{"formula": "bare (010) β-Ga2O3", "case": "surface Ga atom (bonded to 5 O; 1.7 Å below the adsorbate-free surface's top heavy atom) beside reacted ZnEt2 (split into C2H5Zn (on Ga and O) and C2H5 (on Ga)), adsorbed at a surface density of 0.73 × 10¹⁴ per cm²", "xc": "PBEsol ΔSCF on r2SCAN+rVV10 geometries", "remark": "its lab check passed, but had no case like this; the surface is metastable, as it has a lower form; other products may be lower", "core-level Ga 2p3/2 binding-energy shift (relative to the substrate's own line) [eV]": 0.40}